single In adatom at a densely packed step edge of Ir(100) / transition-state theory on r²SCAN+rVV10 (remark: this method missed its lab check on barriers) / hop-over (roll-over) step-descent rate per path at 25 °C: 0.014 s⁻¹ / hop-over (roll-over) step-descent rate per path at 100 °C: 11 s⁻¹ / hop-over (roll-over) step-descent rate per path at 250 °C: 23000 s⁻¹ / hop-over (roll-over) step-descent rate per path at 400 °C: 1.6e+06 s⁻¹
amorphous In-Ga-Zn oxide (In:Ga:Zn = 3:2:1), Zn atom (neighbours O at 1.87, 1.91 and 2.03 Å; nearest metal Zn at 3.13 Å; 2.4 Å from the defect) at interstitial H (charge +1; as a hydroxyl; nearest metals Zn at 2.4 Å, In at 2.6 Å, Zn at 2.8 Å, Ga at 3.2 Å and Ga at 3.4 Å) / LAK on r²SCAN geometries (remark: such values missed their lab check; a learned potential made the glass) / QCC C_Q for Zn-67: 47.7 MHz / electric field gradient asymmetry parameter: 0.65
reaction Al(CH3CH(CH2)CH3)(Cp)* → Al(Cp)* + CH3CH(CH2)CH3* on Al-terminated D023-ZrAl3(110) / r²SCAN+rVV10//rev-vdW-DF2 (remark: this method puts whole depositions too far uphill) / reaction energy with each species adsorbed separately: -0.14 eV
wurtzite gallium(III) nitride in P6$_{3}$mc, W in an interstitial position, charge 0, atom: Ga with 3 N at 1.90 to 2.43 Å and 1 W at 2.31 Å, 2.3 Å from the defect / r2SCAN (remark: metastable, as the same atoms form a lower defect) / QTAIM atomic charge of Ga in the ground state: 1.10 e / Ga Bader charge variation ΔQ with respect to the perfect lattice: -0.51 e
beta-trisilicon tetranitride in P6$_{3}$/m, pair made of an Al substitutional on Si and H in an interstitial position, total spin moment of 1 μB in the -1 charge state and 0 μB in the -2 charge state / DD-r²SCAN (remark: one charge is never the lowest (negative U); it has rearranged away from the named sites; the pair isn't bound at some charges; such values missed their lab check) / Franck–Condon shift d$_{FC}$ in charge state -1, from the geometry of charge state -2: 2.26 eV / Franck–Condon shift d$_{FC}$ in charge state -2, from the geometry of charge state -1: 1.73 eV
a-Ga$_{2}$O$_{3}$, Ga atom (neighbours O at 1.84, 1.84 and 1.94 Å; H at 1.54 Å; nearest metal Ga at 2.92 Å; 1.54 Å from the defect) at an O vacancy with one H 3.0 Å away (charge -1; as H on metal; the missing O was bonded to 3 Ga; the metals nearest to the vacant site are Ga at 1.5 Å, Ga at 1.8 Å, Ga at 2.3 Å, Ga at 3.2 Å and Ga at 3.5 Å) / r²SCAN ΔSCF (remark: not checked against measurements; a learned potential made the glass; metals trap two of the electrons; without the cell's charged background, about 0.2 eV higher per unit of positive charge) / Ga 2p core-level shift (CLS) from the mean Ga binding energy in the pristine film: -0.81 eV
amorphous indium gallium oxide with an atomic In:Ga ratio of 1:5, Ga atom (bonded to 4 O; 2.70 Å from the defect) at an O vacancy (charge +2; the missing O was bonded to 4 Ga; nearest metals Ga at 2.1 Å, Ga at 2.3 Å, Ga at 2.4 Å, Ga at 2.7 Å and Ga at 3.1 Å) / r2SCAN (remark: not checked against measurements; a learned potential made the glass; includes a lasting rearrangement of the glass; without the cell's charged background, about 0.2 eV higher per unit of positive charge; with the core hole its sign may differ) / ΔE$_{B}$(Ga 1s, initial state) with respect to the pristine-film Ga average: 0.05 eV / change in the atom's initial-state Ga 1s binding energy on introducing the defect: 0.10 eV
amorphous indium zinc oxide with an atomic In:Zn ratio of 2:1, O atom (bonded to 3 In and 1 Zn at 2.05 to 2.26 Å), undefected host, quenched structure no. 7 / LAK on r²SCAN geometries (remark: such values missed their lab check; a learned potential made the glass) / ¹⁷O C_Q: 3.37 MHz
amorphous phase of In-Ga-Zn-O with 2:1:1 cation stoichiometry, metal atom (of those within 4 Å) whose 1s level changes most at interstitial H (charge +1) / r²SCAN ΔSCF (remark: not checked against measurements; a learned potential made the glass; some sites include a lasting rearrangement of the glass) / Ga 2p binding energy shift scatter (1σ, 7 sites where the selected atom is Ga): 0.29 eV / In 3d binding energy shift scatter (1σ, 19 sites where the selected atom is In): 0.29 eV
CH$_{3}$CHOH on Ru(0001) with 1.3 cod nm⁻² preadsorbed, 1.59 nm² cell, cod: 1,5-cyclooctadiene / rev-vdW-DF2 / q$_{ads}$ (Bader): -0.29 e / Δφ on adsorption: -0.15 eV / upper end of the adsorbate's harmonic vibrational spectrum: 3461 cm^-1
gaseous HfCpCl, name: chloro(cyclopentadienyl)hafnium / G0W0@ωB97X-D3(BJ)//ωB97X-D3(BJ) (remark: not checked against measurements; a ground state's spin is unsure; spin-contaminated) / negative of the energy of occupied level 1 relative to vacuum, counted from the highest, degenerate levels grouped: 6.5 eV / negative of the energy of occupied level 2 relative to vacuum, counted from the highest, degenerate levels grouped: 9.7 eV / negative of the energy of occupied level 3 relative to vacuum, counted from the highest, degenerate levels grouped: 11.4 eV / negative of the energy of occupied level 4 relative to vacuum, counted from the highest, degenerate levels grouped: 12.0 eV / negative of the energy of occupied level 5 relative to vacuum, counted from the highest, degenerate levels grouped: 13.7 eV / negative of the energy of occupied level 6 relative to vacuum, counted from the highest, degenerate levels grouped: 14.1 eV
C interstitial near the interface of SiO$_{2}$ on the (0001) and (000-1) faces of 4H-SiC, model 3, 4.8 Å into the amorphous SiO2 from interface 1, the Si face, (0001), of 4H-SiC against SiO2, bonded to 1 O + 1 Si at charge +2, bonded to 1 O + 2 Si at charge -2, Fermi level at the VBM of 4H-SiC, against graphite / r2SCAN (remark: one site in one model; includes a wider rearrangement of the stack; the defect moves or rebonds away from this site; its depth differs with its charge; not checked against measurements) / formation energy, charge state +2: 4.09 eV
zinc-blende carborundum, Y substitutional on Si, charge state +1, 2 unpaired electrons, free-carrier scattering neglected, defect concentration 1 × 10²⁰ cm⁻³ / HSE06 (partly with r²SCAN force constants) + T-matrix and Boltzmann transport (remark: the same calculation in r2SCAN missed its lab check on dopants that give free carriers; leaves out scattering by the defect's spin or reorientation; may not be converged in the phonon mesh; from a small supercell, whose images affect the defect strongly) / lattice thermal conductivity κ$_{L}$ at 300 K in the mass-only approximation for defect scattering: 246 W/mK
shorted capacitor of tetragonal (P4mm) PbZr0.5Ti0.5O3 (001) between Ru(0001) electrodes, 11 cation planes thick, ending in (Zr,Ti)O2, ordered alloy, hcp Ru strained to fit the film, abrupt single-domain model / RPBE on r²SCAN+rVV10 geometries (remark: not checked against measurements) / E$_{z}$ in the film (+z along the out-of-plane polarization): -1.3 MV/cm
h-BN in P63/mmc, interstitial H, net spin 0 μB at charge +1 and 1 μB at charge 0 / DD-r²SCAN + one-dimensional multiphonon theory with HSE06 coupling (remark: one charge is never the lowest (negative U); the carrier changes its orbital on the way; such values missed their lab check badly, and real capture can be far faster) / σ$_{p}$ (direct multiphonon, 300 K, q = 0): 3.8e-19 cm²
encounter complex in the gas-phase protolytic reaction of W(NH$_{2}$)$_{3}$F$_{3}$ with NH$_{3}$ yielding W(NH$_{2}$)$_{4}$F$_{2}$ and HF, singlet spin state / ωB97M-V//ωB97X-D3(BJ) (remark: not checked against measurements) / H − H(separated reactants) at 298 K: -28.0 kJ/mol